Simulation summary

amorphous In-Zn-O with In:Zn = 2:1, O atom (of those within 4 Å) whose 1s level changes most at an O vacancy (charge +2) by LAK with a full core hole on r²SCAN geometries (remark: such values missed their lab check; a learned potential made the glass; some sites aren't minima in HSE06; some sites include a lasting rearrangement of the glass) -> scatter (1σ) of the shift of the centroid of the O K-edge absorption (over 35 sites) 0.23 eV, shift of the centroid of the O K-edge absorption (relative to the same atom without the defect, mean over the 4 sites where it's bonded to 2 In and 1 Zn) -0.29 eV, shift of the centroid of the O K-edge absorption (relative to the same atom without the defect, mean over the 3 sites where it's bonded to 2 In and 2 Zn) 0.12 eV, shift of the centroid of the O K-edge absorption (relative to the same atom without the defect, mean over the 4 sites where it's bonded to 3 In) -0.01 eV, shift of the centroid of the O K-edge absorption (relative to the same atom without the defect, mean over the 9 sites where it's bonded to 3 In and 1 Zn) -0.08 eV, shift of the centroid of the O K-edge absorption (relative to the same atom without the defect, mean over the 12 sites where it's bonded to 4 In) -0.27 eV
amorphous In-Ga-Zn-O (In:Ga:Zn = 2:1:3), hydroxyl's O at interstitial H (charge +1) by r²SCAN with half a core hole (remark: such values missed their lab check; a learned potential made the glass; some sites include a lasting rearrangement of the glass) -> scatter (1σ) of the shift of the centroid of the O K-edge absorption (over 29 sites) 0.26 eV, shift of the centroid of the O K-edge absorption (relative to the same atom without the defect, mean over the 8 sites where it's bonded to 2 In and 1 Zn) 1.48 eV, shift of the centroid of the O K-edge absorption (relative to the same atom without the defect, mean over the 3 sites where it's bonded to 3 In) 1.59 eV, shift of the centroid of the O K-edge absorption (relative to the same atom without the defect, mean over the 5 sites where it's bonded to 1 In, 1 Ga and 1 Zn) 1.25 eV, shift of the centroid of the O K-edge absorption (relative to the same atom without the defect, mean over the 5 sites where it's bonded to 1 In and 2 Zn) 1.61 eV, shift of the centroid of the O K-edge absorption (relative to the same atom without the defect, mean over the 5 sites where it's bonded to 3 Zn) 1.38 eV
amorphous In-Ga-Zn-O (In:Ga:Zn = 1:3:6), hydroxyl's O at interstitial H (charge +1) by LAK with a full core hole on r²SCAN geometries (remark: such values missed their lab check; a learned potential made the glass; some sites aren't minima in HSE06; some sites include a lasting rearrangement of the glass) -> scatter (1σ) of the shift of the centroid of the O K-edge absorption (over 31 sites) 0.23 eV, shift of the centroid of the O K-edge absorption (relative to the same atom without the defect, mean over the 7 sites where it's bonded to 1 Ga and 1 Zn) 0.96 eV, shift of the centroid of the O K-edge absorption (relative to the same atom without the defect, mean over the 3 sites where it's bonded to 1 Ga and 2 Zn) 0.74 eV, shift of the centroid of the O K-edge absorption (relative to the same atom without the defect, mean over the 3 sites where it's bonded to 1 In and 1 Zn) 0.95 eV, shift of the centroid of the O K-edge absorption (relative to the same atom without the defect, mean over the 6 sites where it's bonded to 1 In and 2 Zn) 1.04 eV, shift of the centroid of the O K-edge absorption (relative to the same atom without the defect, mean over the 8 sites where it's bonded to 3 Zn) 0.94 eV